{"compound": "CdSiAs2", "space_group": "P-4m2, no. 115", "method": "vdW-DF2", "lowest zone-center optical phonon frequency (negative if imaginary) [cm^-1]": 41.19}